With r2SCAN+rVV10, we obtain for tetragonal (P42/nmc) ZrO2 with Al on 6.25% of the cation sites, Sc on 6.25% of the cation sites and compensating vacancies on 3.12% of the O sites (stress-free, one quasi-random Zr28Al2Sc2O62 cell) (remark: this method missed its lab check; a more distorted form of the stress-free polar phase is lower; the tetragonal cell is distorted, and is tetragonal only on average) an energy relative to the polar Pca21 phase of -44.9 meV per formula unit.
With HSE06 ΔSCF on r2SCAN geometries, we obtain for aluminum incorporated on the gallium sublattice paired with an oxygen interstitial in beta-Ga2O3 (C2/m) (charge 0, on the Ga site with 6 O at 1.94 to 2.07 Å and the O site with 3 Ga at 1.84 to 1.94 Å, atom: Al with 6 O at 1.84 to 2.02 Å, part of the defect) (remark: such values missed their lab check, which had only other elements) a core-level Al 2p binding-energy shift (relative to Al on Ga's site at charge 0) of 0.01 eV.
Calculations on the gas-phase dissociation MoCpCl(CO)3 → MoCpCl(CO)2 + CO with B2GP-PLYP-D3(BJ)//ωB97X-D3(BJ) (remark: not checked against measurements; a ground state's spin is unsure) yield a bond dissociation energy at 0 K of 1.33 eV.
Calculations on rhenium incorporated on the silicon sublattice in 4H-SiC (on the hexagonal site of Si, net spin 1 μB at charge 0 and 0 μB at charge -1) with HISS + one-dimensional multiphonon theory with HSE06 coupling (remark: such values missed their lab check badly, and real capture can be far faster) yield a direct multiphonon capture cross-section at 300 K (electron capture at charge 0) of 1.9e-17 cm².
With PBEsol + Boltzmann transport with a constant mean free path, we obtain for hexagonal MgRh6As4 (P-6m2) (r2SCAN structure) (remark: the same calculation in r2SCAN missed its lab check) an apparent carrier density from the size of the mean Hall coefficient at 295 K of 2.39 ×10²² cm⁻³ and a Hall mobility at 295 K per nm of mean free path of 1.26 cm²/(V s).
With HSE06 ΔSCF on r2SCAN geometries, we obtain for an In atom (with a share of the trapped electrons; neighbours O at 2.11, 2.21, 2.23 and 2.35 Å; nearest metal Zn at 2.58 Å; 2.5 Å from the defect) at interstitial H (charge -1; as a hydroxyl; nearest metals In at 2.5 Å, In at 2.5 Å, In at 2.7 Å, Zn at 2.8 Å and Zn at 2.8 Å) in InGaZnO4 quenched into the amorphous state at 3 K ps⁻¹ (remark: not checked against measurements; a learned potential made the glass; it may ionize in a larger cell; metals trap two of the electrons, and in HSE06 such forms are almost never as stable as charge +1; includes a lasting rearrangement of the glass; without the cell's charged background, about 0.2 eV higher per unit of positive charge) a core-level In 3d binding-energy shift (relative to its element's mean in the defect-free film) of -0.96 eV.
With PBEsol on r2SCAN geometries, we obtain for Fe on Ni's site in NiAl (Pm-3m) a magnetic moment of Fe of 0.08 μB.
With r2SCAN meta-GGA, we obtain for a vacancy on the nitrogen sublattice in β-Si3N4 (P6_3/m) (on the N site with 3 Si neighbours at a mean 1.73 Å, net spin 0 μB at charge +1 and 1 μB at charge 0) (remark: such values missed their lab check) an emission width at 0 K (hole capture at charge 0) of 0.53 eV.
With LAK on r2SCAN geometries, we obtain for an O atom (bonded to 2 In and 1 Ga at 1.83 to 2.11 Å) (the lower in coupling of 2 such) in a-In-Ga-O (cation ratio In:Ga = 3:1) (defect-free, quenched sample 2) (remark: such values missed their lab check; a learned potential made the glass) a quadrupole coupling C_Q of ¹⁷O of 4.79 MHz.
Calculations on splitting of Ti(HI)NI2* into TiNI2* + HI* on the mixed nitrogen/titanium-terminated TiN(100) surface with harmonic transition-state theory on optB88-vdW//rev-vdW-DF2 (remark: the same calculation in rev-vdW-DF2 missed its lab check on barriers) yield a log10 of the backward rate constant in s⁻¹ (300 °C, per site at unit coverages) of 11.1.
With r2SCAN-D4//ωB97X-D3(BJ), we obtain for the gas-phase reaction MoCl5 + Si(OH)(OSiH3)3 → Mo(OSi(OSiH3)3)Cl4 + HCl (second reactant: a molecular model of a lone silanol; surface modeled: silica) (remark: not checked against measurements) an activation enthalpy at 298 K (from separated reactants, doublet path) of -10.7 kJ/mol.
Calculations on the reaction [CH3O3S]* + HfCp(NMe2)3 → NMe2* + [CH3O3S]Hf(C5H5)(NMe2)2 (HfCp(NMe2)3 = (cyclopentadienyl)tris(dimethylamido)hafnium) at a full inhibitor layer of methanesulfonic acid (bound by MeSO3H + OH* → CH3SO3* + H2O; 3.4 per nm²), less one molecule per cell, on non-crystalline SiO2 with 4.1 surface OH groups per square nanometer (1.45 nm² cell) with r2SCAN+rVV10 (remark: one patch of a glass that a learned potential made; the slab has a lower form) yield a reacting Hf-O distance at the transition state of 2.79 Å, a reacting N-Si distance at the transition state of 1.84 Å, a reacting Hf-N distance at the transition state of 2.55 Å and a reacting O-Si distance at the transition state of 2.30 Å.
With ωB97M-V/SMD//B3LYP-D4, we obtain for the aqueous cleavage of the B-O bond of [B(OH)3-OSiH3]⁻ (a cluster model of borosilicate glass) by F⁻ (3 further explicit waters, etchant at 1 mol/L, dissociative path) (remark: this method missed its lab check; continuum solvation is poor at so high a charge) a Gibbs energy of the reactant complex relative to the separated reactants (25 °C) of 30.6 kJ/mol, a Gibbs energy of the first transition state relative to the separated reactants (B-O breaks, 25 °C) of 60.7 kJ/mol, a Gibbs energy of the intermediate relative to the separated reactants (with the bond broken and nothing in its place, 25 °C) of 33.0 kJ/mol, a Gibbs energy of the second transition state relative to the separated reactants (B-F forms, 25 °C) of 60.9 kJ/mol and a Gibbs energy of the product complex relative to the separated reactants (25 °C) of 36.5 kJ/mol.
With DFT (PBEsol), we obtain for ruthenium at the coincidence-lattice interface of iridium (111) with the titanium-terminated (111) face of TiN (one solute atom per 1.02 nm², matched at 16:13 surface cells, rotated by 13.9°, TiN strained by 0.8% and 0.8%) (remark: the same calculation in r2SCAN missed its lab check; an idealized interface, with no sites tried inside the TiN; the conductor would break within itself first) a Rice-Wang change in the work of separation per solute atom (negative if embrittling) (solute on the Ir fracture surface) of -0.11 eV.
With LAK on r2SCAN geometries, we obtain for the nearest metal to an H on metal at an O vacancy holding one H (charge +1) in a-In-Zn-O (cation ratio In:Zn = 1:5) (remark: such values missed their lab check; a learned potential made the glass; some sites include a lasting rearrangement of the glass) a size of the quadrupole coupling C_Q of ⁶⁷Zn (mean over 5 sites where that is Zn) of 15.4 MHz, a size of the quadrupole coupling C_Q of ⁶⁷Zn (lowest of 5 sites where that is Zn) of 10.6 MHz, a size of the quadrupole coupling C_Q of ⁶⁷Zn (highest of 5 sites where that is Zn) of 19.1 MHz and a scatter (1σ) of the size of the quadrupole coupling C_Q of ⁶⁷Zn (over 5 sites where that is Zn) of 3.4 MHz.
Calculations on aqueous [Al(C3H2O4)2(H2O)2]⁻ (octahedral, singlet, ligand bound by 4 carboxyl O; ligand, in any protonation state: malonate) with B3LYP-D4/C-PCM with 12 explicit outer waters yield a mean bond length from Al to the ligand's carboxyl O of 1.881 Å, a mean bond length from Al to water of 1.916 Å, a number of hydrogen bonds donated to the outer waters of 4 and a number of hydrogen bonds accepted from the outer waters of 8.